DFT results

When LiAu7O4 (C2/m) is calculated with MACE-MPA-0 (machine-learned potential), the shear modulus (Hill average) is 7.34 GPa and the Young's modulus (Hill average) is 21.27 GPa.
We ran r²SCAN on cubic MnAl (#221) (+1.5% shear strain between [110] and [001]) and found that its net magnetic moment is 1.65 μB/atom.
We ran EAM (force field) on hcp Cu (at 3 GPa) (remark: without LO-TO splitting) and found that its highest zone-center phonon frequency is 259 cm-1.
We ran r²SCAN on hexagonal Sc₂LuAlO₆ (#187) (at 6 GPa) and found that its volume is 11.6 Å³/atom.